Calculated properties

We ran DFT-PBEsol on CuBaTeF [P4/nmm] (remark: without LO-TO splitting) and found that its highest zone-center phonon frequency is 245 cm-1.

When InSc5N6 [P2/m] (biaxially strained by +1.6% in the (001) plane) is calculated with DFT-r2SCAN, the volume is 11.9 Å³/atom.